Simulation summary

With DFT (PBEsol), we obtain for CdGeTeO6 [P312] a shear modulus (VRH average) of 56.05 GPa, an isotropic Young's modulus in the Voigt–Reuss–Hill (VRH) scheme of 147.2 GPa, a C11 of 286.1 GPa, a C12 of 136.2 GPa and a C13 of 72.07 GPa.
With PET-OMAD-S+D3(BJ) (machine-learned potential), we obtain for La2GeBr2 [P-3m1] (remark: doubtful: it relaxed to a cell whose proportions differ from the given one's by over 8%) a shear modulus (VRH average) of 13.58 GPa, an isotropic Young's modulus in the Voigt–Reuss–Hill (VRH) scheme of 35.76 GPa, a C11 of 64.07 GPa, a C12 of 36.51 GPa, a C13 of 31.02 GPa and a C33 of 26.98 GPa.
Calculations on Tl2Ti6O [Fm-3m] with r2SCAN meta-GGA yield a shear modulus (VRH average) of 55.21 GPa, an isotropic Young's modulus in the Voigt–Reuss–Hill (VRH) scheme of 145.9 GPa, a C11 of 170.8 GPa, a C12 of 119.2 GPa, a C44 of 91.36 GPa and a ν (Hill average) of 0.322.
Calculations on Mg4In4Ge [Cm] with PET-OMAD-S (machine-learned potential) yield a shear modulus (VRH average) of 11.51 GPa, an isotropic Young's modulus in the Voigt–Reuss–Hill (VRH) scheme of 31.62 GPa, a ν (Hill average) of 0.373, a polycrystalline longitudinal elastic wave velocity vl of 3.319 km s⁻¹, a polycrystalline transverse sound velocity of 1.492 km s⁻¹ and a Debye temperature from elastic constants of 177.6 K.
With PET-OMAD-S (machine-learned potential), we obtain for Ga5Ba5Si [P-6m2] a shear modulus (VRH average) of 19.27 GPa, an isotropic Young's modulus in the Voigt–Reuss–Hill (VRH) scheme of 47.94 GPa, a C11 of 55.76 GPa, a C12 of 13.42 GPa, a C13 of 17.90 GPa and a C33 of 75.02 GPa.
With MACE-MPA-0 (machine-learned potential), we obtain for SrH4O2Br2 [C2/m] (remark: doubtful: it relaxed to a cell whose proportions differ from the given one's by over 8%) a shear modulus (VRH average) of 5.06 GPa, an isotropic Young's modulus in the Voigt–Reuss–Hill (VRH) scheme of 13.82 GPa, a ν (Hill average) of 0.365, a polycrystalline longitudinal elastic wave velocity vl of 3.104 km s⁻¹, a polycrystalline transverse sound velocity of 1.429 km s⁻¹ and a Debye temperature from elastic constants of 173.5 K.
With PET-MAD-S 1.6+D3(BJ) (machine-learned potential), we obtain for Cs2SnF6 [Fm-3m] a shear modulus (VRH average) of 18.72 GPa, an isotropic Young's modulus in the Voigt–Reuss–Hill (VRH) scheme of 42.28 GPa, a C11 of 43.46 GPa, a C12 of 6.80 GPa, a C44 of 18.98 GPa and a ν (Hill average) of 0.129.
With PET-OMat-S (machine-learned potential), we obtain for PdTa3 [Cmmm] a shear modulus (VRH average) of 58.46 GPa, an isotropic Young's modulus in the Voigt–Reuss–Hill (VRH) scheme of 159.3 GPa, a ν (Hill average) of 0.362, a polycrystalline longitudinal elastic wave velocity vl of 4.178 km s⁻¹, a polycrystalline transverse sound velocity of 1.942 km s⁻¹ and a Debye temperature from elastic constants of 251.3 K.
Calculations on Ru3Pt2Ni [C2/m] with MACE-MPA-0 (machine-learned potential) yield a shear modulus (VRH average) of 138.3 GPa, an isotropic Young's modulus in the Voigt–Reuss–Hill (VRH) scheme of 355.2 GPa, a ν (Hill average) of 0.285, a polycrystalline longitudinal elastic wave velocity vl of 5.570 km s⁻¹, a polycrystalline transverse sound velocity of 3.056 km s⁻¹ and a Debye temperature from elastic constants of 420.3 K.
Calculations on V2ZrC [Cmcm] with PET-OMat-S (machine-learned potential) yield a shear modulus (VRH average) of 107.4 GPa, an isotropic Young's modulus in the Voigt–Reuss–Hill (VRH) scheme of 271.5 GPa, a ν (Hill average) of 0.264, a polycrystalline longitudinal elastic wave velocity vl of 7.134 km s⁻¹, a polycrystalline transverse sound velocity of 4.040 km s⁻¹ and a Debye temperature from elastic constants of 569.7 K.
Calculations on Sn3TiS8 [P3m1] with SevenNet-l3i5+D3(BJ) (machine-learned potential) yield a shear modulus (VRH average) of 20.54 GPa, an isotropic Young's modulus in the Voigt–Reuss–Hill (VRH) scheme of 52.44 GPa, a C11 of 123.5 GPa, a C12 of 40.60 GPa, a C13 of 13.54 GPa and a C33 of 38.10 GPa.
With SevenNet-l3i5 (machine-learned potential), we obtain for Sn4CuPd2Ni [C2/m] a shear modulus (VRH average) of 15.98 GPa, an isotropic Young's modulus in the Voigt–Reuss–Hill (VRH) scheme of 45.33 GPa, a ν (Hill average) of 0.418, a polycrystalline longitudinal elastic wave velocity vl of 3.617 km s⁻¹, a polycrystalline transverse sound velocity of 1.359 km s⁻¹ and a Debye temperature from elastic constants of 170.8 K.